Simulation summary

crystal, symmetry, system, theory, remark, result
As2SO, P-1, -, DFT (LDA), -, density of electronic states g(E) within roughly 0.4 eV on either side of the Fermi level 0.193 states/eV per atom
SrWO4, P2/c, "(010) surface, 5.8 Å film", DFT-PBEsol, -, mean nearest-neighbour distance 1.884 Å; film thickness t from the outermost nuclear positions 4.750 Å; shortest interatomic contact 1.767 Å
Ti6C5F, C2/m, "neutral C vacancy (site 2 of 3), 36-atom cell, from the pure elements", DFT-PBEsol, -, defect formation enthalpy ΔH_f 1.9 eV
Rb2KAu3Bi2, R-3m, "neutral Bi interstitial, 32-atom cell", DFT-r2SCAN, -, greatest distance moved by any host atom 1.158 Å
K3H2GeNO3, P-1, -, PBEsol0, -, calculated largest spacing between adjacent energy levels near the Fermi level 5.553 eV; calculated energy of the lowest unoccupied state relative to the highest occupied state 5.553 eV
MnCoGa (100), I4mm, t_film = 5.9 Å, DFT-PBEsol, -, total magnetic moment per atom 1.5 Bohr magnetons per atom
CuIrS2, P2_1/m, -, DFT-PBEsol, -, a 6.170 Å; lattice parameter b 3.559 Å; lattice constant c 6.836 Å; crystal density 7.424 g/cm^3; mean nearest-neighbour distance 2.194 Å; interaxial angle β in the conventional cell 107.6 deg
MgTl2Cl4 (001), C2/m, t_film = 15.1 Å, DFT-r2SCAN, -, CBM depth below vacuum 2.6 eV
Cs2SiH6 (110), Fm-3m, t_film = 5.9 Å, DFT-PBEsol, -, valence band maximum below the vacuum level 4.2 eV
vanadium sesquioxide (V2O3), R-3, -, DFT-PBEsol, -, total magnetic moment per atom 0.2 Bohr magnetons per atom
Y3ScC2Se2, P3m1, "(11-20) surface, 9.1 Å film", DFT-PBEsol, -, CBM depth below vacuum 3.5 eV
β-yttrium disilicate, -, "point defect La_Y, substituted fraction x = 1/6", PET-OMat-S (machine-learned potential), -, energy of substitution 0.3 eV
MnAlSi (110), I4mm, t_film = 6.4 Å, DFT-PBEsol, -, surface formation energy 2.0 J/m^2
Sr3PdGa3, P-1, "point defect V_Ga^0 (next to 2 Ga), 28 atoms per supercell, pure elements as reference", PET-MAD-S 1.6 (machine-learned potential), -, defect formation enthalpy ΔH_f 1.4 eV
HfZrS3Se, C2/m, "2D form, layer count 3", r2SCAN+D3(BJ), -, valence band maximum below the vacuum level 6.4 eV
Hf2TaIr5, Pbam, -, DFT-r2SCAN, -, crystal density 19.29 g/cm^3; mean nearest-neighbour distance 2.692 Å; a 5.596 Å; lattice parameter b 11.05 Å; lattice constant c 4.175 Å; average distance d_avg from Hf to the 12 nearest atoms 2.862 Å
Pb4S3Te, Pm, "neutral Te interstitial, 32-atom cell, from the pure elements", DFT-HSE06, doubtful: it includes the strain energy of another functional's geometry, defect formation enthalpy ΔH_f 1.9 eV
GaAl4As3Sb2, I-4m2, "(100) surface, 8.3 Å film", PET-MAD-S 1.6 (machine-learned potential), -, surface formation energy 0.7 J/m^2
LaYO3, P-6m2, "neutral O vacancy, 30-atom cell", DFT-PBEsol, "doubtful: the moment doesn't fit the electron count, so bands are partly filled on this k-mesh", net μ_spin per cell 0.873 μB; largest single-site spin moment (m_max) 0.038 μB
Ni4Au3 (100), I4/mmm, t_film = 4.1 Å, BEEF-vdW, -, work function Φ 4.8 eV
W3MoS3Se5, Pm, "point defect Fe_Mo, substituted fraction x = 1/4", DFT-r2SCAN, doubtful: it includes the strain energy of another functional's geometry, energy of substitution 3.2 eV
SrAl12, C2/m, "point defect Ga_Al (site 3 of 3), substituted fraction x = 1/24", PET-OMat-S (machine-learned potential), -, energy of substitution 0.0 eV
Bi2Sb2S3Te3, P2/m, "2D form, layer count 1", vdW-DF-cx, -, CBM depth below vacuum 5.0 eV
ScHfCuGa (110), F-43m, t_film = 6.9 Å, DFT-r2SCAN, -, degree of spin polarisation around E_F 24.23 %